Calculated properties

compound	space group	system	functional	remark	result
(110)-oriented CoAuAgGa surface	P4mm	d_slab = 4.1 Å	PET-OMat-S (machine-learned potential)	-	surface energy γ 0.92 J/m2
C14 Mg2Y	P63/mmc	-	DFT (LDA)	-	near-Fermi-level density of states (DOS, window half-width ≈ 0.4 eV) 1.122 states/eV per atom
LiOH	-	neutral oxygen-site vacancy in a sheet, 24-atom supercell	DFT-PBE	doubtful	ionisation energy 4.93 eV
BaLaGaO4	I4mm	(100) surface, 4.0 Å film	optB88-vdW	-	calculated minimum vertical band gap 2.701 eV